Simulation summary

Q: What does r2SCAN on HSE06 geometries give for La on the Hf site next to Y on the Zr site in ordered Hf<sub>0.5</sub>Zr<sub>0.5</sub>O<sub>2</sub> (space group Pc, no. 7) (polar orthorhombic phase, Hf and Zr in alternate (001) planes, charge -1, spin 1/2, about C1 symmetry, nucleus: Zr with 7 O at 2.04 to 2.22 Å, 3.19 Å from the atom with the most spin) (remark: this charge is never the stable one; the defect's images may have set the spin's place; the isotropic part lacks core polarization; in a test radical the isotropic part was over 25% off the all-electron value)?
A: The ⁹¹Zr anisotropic hyperfine coupling constant b (A∥ = a + 2b) is -0.35 MHz.

Q: What does harmonic transition-state theory on rev-vdW-DF2 give for the reaction Ru(PhEt)(chd)* → Ru(chd)* + PhEt* on Ru(0001) precovered with 3.8 NH per nm² (1.59 nm² cell, PhEt: ethylbenzene, chd: 1,3-cyclohexadiene) (remark: this method missed its lab check on clean surfaces' barriers; any barrier to entering the layer is left out; may be too fast, as any rise to the separated fragments isn't counted)?
A: The log10 γ (reaction probability per gas-phase collision with the surface, no blocking by the layer, 300 °C) is -3.2.

Q: What does r2SCAN+rVV10 give for a w-Al<sub>0.67</sub>Sc<sub>0.33</sub>N(0001) capacitor (Mo(110) electrodes, shorted, V = 0) (8 cation planes thick, ordered alloy with zigzag chains of the rarer cation, bcc Mo strained to fit the film, abrupt single-domain model, with Pt in place of the metal of the electrode's first plane at its top interface, polarized away from the top interface) (remark: not checked against measurements; an electrode reconstructed)?
A: The zero-field surface-normal polarization of the local structure at mid-thickness (layered hexagonal P6₃/mmc phase taken as P = 0) is 102.8 μC cm⁻², the D-field in the middle of the film is 101.2 μC cm⁻² and the relative change in out-of-plane lattice spacing from bulk to film center at the same in-plane lattice is -0.3 %.

Task: estimate the BEEF-vdW on rev-vdW-DF2 geometries result for an ordered monolayer of the alcohol C10H5F17O (R-OH → RO* + ½ H2, R = 1H,1H,2H,2H-perfluorodecyl) on bare Co(0001) (3.17 molecules per nm², 1 per cell) (remark: not checked against measurements).
Answer: reaction energy per molecule relative to the uncoated surface and gas-phase molecules (negative = favorable) -1.18 eV and work function of the unfunctionalized surface 5.14 eV

Task: estimate the r²SCAN result for the O interstitial in molybdenum disilicide (space group I4/mmm, no. 139) (lowest-energy site, O coordinated by 2 Si and 2 Mo, relative to gas-phase O<sub>2</sub>) (remark: not checked against measurements).
Answer: dissolution energy neglecting zero-point vibrations 1.17 eV and ZPE-corrected solution energy 1.22 eV

Task: estimate the LAK ΔSCF on r2SCAN geometries result for an O atom (neighbours Ga at 1.83 Å (which has 4 O), Ga at 1.84 Å (4 O), Zn at 1.94 Å (4 O); 2.24 Å from the defect) at an O vacancy holding one H (charge +1; as H on metal; the missing O was bonded to 2 Ga and 1 Zn; nearest metals Ga at 1.6 Å, Zn at 2.4 Å, Ga at 2.4 Å, Ga at 3.1 Å and Ga at 3.1 Å) in non-crystalline Ga-Zn oxide of metal composition Ga:Zn = 2:1 (remark: not checked against measurements; a learned potential made the glass; without the cell's charged background, about 0.2 eV higher per unit of positive charge).
Answer: ΔBE(O 1s) relative to the O mean in the defect-free film 0.37 eV

Q: What does HSE06 + one-dimensional multiphonon theory give for the Si vacancy in zirconium silicate (space group I4<sub>1</sub>/amd, no. 141) (spin state with total moment 1 μB for defect charge -1 and 0 μB for defect charge -2, metastable form of the defect at charge -2) (remark: one charge is never the lowest (negative U); one vibration describes it poorly; the repulsion is overstated; depends on where the coupling is taken; such values missed their lab check badly, and real capture can be far faster)?
A: The σ<sub>n</sub> (direct multiphonon, 300 K, q = -1) is 5.3e-20 cm², the σ<sub>n</sub> (direct multiphonon, 150 K, q = -1) is 1.2e-21 cm², the σ<sub>n</sub> (direct multiphonon, 450 K, q = -1) is 4.8e-19 cm², the direct multiphonon electron capture coefficient at room temperature for the defect in charge state -1 is 3e-13 cm³/s and the thermal activation energy of σ<sub>n</sub> near 300 K, electron capture at q = -1 is 0.14 eV.

Task: estimate the r2SCAN + one-dimensional multiphonon theory with HSE06 coupling result for F on O's site in cubic Y2O3 (space group Ia-3) (net spin 1 μB at charge 0 and 0 μB at charge -1, in a metastable form at charge 0) (remark: it has rearranged away from the named sites; such values missed their lab check badly, and real capture can be far faster).
Answer: σ<sub>n</sub> (direct multiphonon, 300 K, q = 0) 7.6e-14 cm²

Task: estimate the rev-vdW-DF2 result for adsorbed H atom on C<sub>6</sub>H<sub>6</sub>-precovered Mo(321), C<sub>6</sub>H<sub>6</sub> precoverage 1.8 × 10¹⁴ cm⁻² (slab area 1.67 × 10⁻¹⁴ cm² per cell).
Answer: net adsorbate charge (Bader partitioning of the electron density) -0.47 e, work-function difference between the surface with and without the adsorbate 0.01 eV and upper end of the adsorbate's harmonic vibrational spectrum 1263 1/cm

Task: estimate the DD-PBE0 on HSE06 geometries result for Si on Ga's site next to a vacancy of Ga in zinc-blende GaP (space group F-43m) (charge 0, spin 1, about Cs symmetry) (remark: such values missed their lab check; not corrected for spin contamination).
Answer: axial ZFS D<sub>SS</sub> from the spin-spin interaction alone -817 MHz and magnitude of the transverse zero-field splitting from dipolar spin-spin coupling alone 167 MHz

Task: estimate the r2SCAN ΔSCF on r2SCAN+rVV10 geometries result for a surface Zr atom (bonded to 6 O, and to As of the adsorbate; 1.1 Å below the adsorbate-free surface's top heavy atom) beside intact adsorbed AsH3 on clean m-ZrO<sub>2</sub>(-111) (coverage = 0.75/nm2) (remark: its lab check passed, but had no case like this; its calibration, in a metal, may not carry over; less sure for a transition metal in a compound).
Answer: binding energy E<sub>b</sub> of the zirconium 3d5/2 level with respect to the vacuum level of the surface without adsorbates (calibrated to one measured line) 186.86 eV

Q: What does HISS + transition-state theory with a kT/h prefactor give for an N DB with three Ga back bonds near the SiO<sub>2</sub>/Al<sub>0.25</sub>Ga<sub>0.75</sub>N interfaces on the polar faces (0.9 Å into the Al0.25Ga0.75N from interface 2, the N face, (000-1), of Al0.25Ga0.75N against SiO2, total charge 0, reaction: N-H → bare N + H on a nearby anion) (remark: one path at one site in one model; not checked against measurements)?
A: The order of magnitude, log10(k/s⁻¹), of the forward rate with zero-point vibrational energy correction at 125 °C is -1.7, the order of magnitude, log10(k/s⁻¹), of the forward rate with zero-point vibrational energy correction at 400 °C is 4.5, the log10 of the backward rate constant in s⁻¹, including ZPE correction, at 125 °C is 8.8 and the log10 of the backward rate constant in s⁻¹, including ZPE correction, at 400 °C is 10.7.

Task: estimate the HSE06 + transition-state theory with a kT/h prefactor result for a Ge dangling bond (backed by three Ge) near the interface of GeO2 on Ge(001) (0.9 Å into the Ge from interface 1, total charge 0, reaction: Ge-H → bare Ge + H in a nearby bond) (remark: one path at one site in one model; not checked against measurements).
Answer: order of magnitude, log10(k/s⁻¹), of the forward rate with zero-point vibrational energy correction at 125 °C -12.1, order of magnitude, log10(k/s⁻¹), of the forward rate with zero-point vibrational energy correction at 400 °C -1.7, log10 of the backward rate constant in s⁻¹, including ZPE correction, at 125 °C 4.0 and log10 of the backward rate constant in s⁻¹, including ZPE correction, at 400 °C 7.8

Q: What does r²SCAN give for an O atom (bonded to 1 Ga and 3 Zn; 1.97 Å from the defect) at an O vacancy (charge +2; the missing O was bonded to 1 Ga and 3 Zn; nearest metals Ga at 2.1 Å, Zn at 2.3 Å, Zn at 2.4 Å, Zn at 2.5 Å and Zn at 3.2 Å) in non-crystalline Ga-Zn oxide of metal composition Ga:Zn = 1:2 (remark: not checked against measurements; a learned potential made the glass; without the cell's charged background, about 0.2 eV higher per unit of positive charge; with the core hole its sign may differ)?
A: The initial-state chemical shift of the O 1s binding energy from its mean in the defect-free film is 0.84 eV and the initial-state O 1s core-level binding energy shift relative to the same atom in the defect-free structure is 1.04 eV.

Q: What does HSE give for Se at a substitutional site next to Zn at a substitutional site in silicon (minimum-energy configuration at every charge state)?
A: The change in defect formation energy at -1.5% volumetric strain under hydrostatic deformation, charge state +1, Fermi level at the VBM is 68 meV, the change in defect formation energy at +1.5% volumetric strain under hydrostatic deformation, charge state +1, Fermi level at the VBM is -70 meV, the E<sub>f</sub>(ε) − E<sub>f</sub>(0) for charge state q = +1 with E<sub>F</sub> at the VBM, biaxial strain ε = -2% in the (001) plane, most favorable orientation is 103 meV, the formation energy at -1% strain under [110] uniaxial stress relative to the unstrained crystal, charge state +1, energetically most favourable orientation, Fermi level at the valence band maximum is 42 meV and the formation energy at +1% strain under [110] uniaxial stress relative to the unstrained crystal, charge state +1, energetically most favourable orientation, Fermi level at the valence band maximum is -20 meV.

Q: What does rev-vdW-DF2 give for a 6-atom Ni cluster on β-Si3N4(10-10) with 4.5 NH2 and 4.5 NH per nm² (lowest form found, unreacted with the surface) (remark: the same calculation in r2SCAN+rVV10 missed its lab check; an atom lies within the surface; rests on an intact structure that is metastable against reacting with the surface)?
A: The ΔE of fission into supported clusters of size 4 and 2 is 2.16 eV.

Q: What does binary-encounter-Bethe (BEB) theory on G0W0 levels//ωB97X-D3(BJ) give for gaseous CF3SF5 (name: trifluoromethylsulfur pentafluoride) (remark: not checked against measurements)?
A: The electron-impact ionization rate constant (Maxwellian EEDF, T<sub>e</sub> = 2 eV) is 1.8e-17 m³/s, the electron-impact ionization rate constant (Maxwellian EEDF, T<sub>e</sub> = 3 eV) is 3.6e-16 m³/s, the electron-impact ionization rate constant (Maxwellian EEDF, T<sub>e</sub> = 5 eV) is 4.9e-15 m³/s and the electron-impact ionization rate constant (Maxwellian EEDF, T<sub>e</sub> = 10 eV) is 4.5e-14 m³/s.

Q: What does RPBE-D3//r2SCAN+rVV10 give for HNMe2 adsorbed on bare α-Al2O3(1-102) (molecularly adsorbed at 0.82 per nm²)?
A: The binding energy to the surface (negative if bound) is -1.84 eV.

Q: What does PBEsol on HSE06 geometries give for Nb on Hf's site next to Sn on Hf's site in monoclinic HfO2 (space group P21/c) (charge 0, spin 1/2, about C1 symmetry, nucleus: Hf with 7 O at 2.05 to 2.26 Å, 4.04 Å from the atom with the most spin) (remark: hardly checked against measurements for such a metal; the isotropic part lacks core polarization)?
A: The ¹⁷⁷Hf Fermi contact hyperfine interaction is 6.39 MHz and the ¹⁷⁷Hf anisotropic hyperfine parameter b (A∥ = a + 2b) is 0.65 MHz.

Q: What does HSE give for Y on the Al site next to the N vacancy in aluminum nitride (charge +2, spin 1/2, about Cs symmetry, nucleus: N with 4 Al at 1.84 to 1.92 Å, 1.84 Å from the atom with the most spin, mean of 2 alike)?
A: The p contribution to the site's PAW-sphere spin magnetisation is 0.025 electrons.

Q: What does HSE give for B on C's site next to Si on C's site in 4H-SiC (space group P63mc) (4H polytype, charge 0, spin 1/2, on the quasi-cubic site of C and the quasi-cubic site of C, about C1 symmetry, nucleus: Si with 2 C at 1.85 Å, 1 B at 1.92 Å and 1 Si at 2.19 Å, 1.92 Å from the atom with the most spin)?
A: The Voronoi spin population of the atom is 0.121 electrons, the integrated s spin density inside the atomic PAW sphere is 0.002 electrons, the p contribution to the site's PAW-sphere spin magnetisation is 0.064 electrons and the atomic d spin population ρ<sub>d</sub> (PAW sphere) is 0.014 electrons.

Q: What does r²SCAN give for an O vacancy with added NH near the interface of Al2SiO5 on GaN(0001) (0.8 Å into amorphous Al<sub>2</sub>SiO<sub>5</sub> from interface 1 (Ga face, (0001), of GaN)) (remark: one site in one model; this method missed its lab check)?
A: The N-H bond length, charge state 0 is 1.021 Å, the harmonic N-H stretch wavenumber, charge state 0 is 3429 1/cm, the anharmonic N–H stretch-mode frequency at charge state 0 is 3280 1/cm, the harmonic ν̃(N–D) for defect charge 0 is 2505 1/cm and the anharmonic fundamental N–²H stretch wavenumber, charge state 0 is 2425 1/cm.

Q: What does r²SCAN give for an O atom (bonded to 1 In and 2 Ga; 3.28 Å from the defect) at an O vacancy with one H 2.1 Å away (charge -1; as H on metal; the missing O was bonded to 1 In and 2 Ga; the metals nearest to the vacant site are Ga at 1.6 Å, Ga at 1.6 Å, In at 2.3 Å, Ga at 3.5 Å and Ga at 3.8 Å) in amorphous mixed oxide of indium, gallium and zinc in the atomic proportions 2:3:1 (remark: not checked against measurements; a learned potential made the glass; metals trap two of the electrons, and in HSE06 such forms are almost never as stable as charge +1; without the cell's charged background, about 0.2 eV higher per unit of positive charge; with the core hole its sign may differ)?
A: The initial-state chemical shift of the O 1s binding energy from its mean in the defect-free film is 0.45 eV and the initial-state O 1s core-level binding energy shift relative to the same atom in the defect-free structure is -0.07 eV.

Q: What does r²SCAN give for an O atom (bonded to 4 Ga; 3.82 Å from the defect) at interstitial H (charge +1; as a hydroxyl; nearest metals Ga at 2.3 Å, Ga at 2.5 Å, In at 2.5 Å, Ga at 2.6 Å and Ga at 3.0 Å) in non-crystalline In-Ga oxide of metal composition In:Ga = 1:5 (remark: such values missed their lab check; a learned potential made the glass)?
A: The C_Q (e²qQ/h) of ¹⁷O is -2.83 MHz and the electric-field-gradient (EFG) asymmetry η is 0.18.